Computed values

Formula, Symmetry, Functional, Formation enthalpy [eV atom⁻¹]
tetragonal MnPdCuGe2, "I-4m2, #119", DFT-PBEsol, 0.06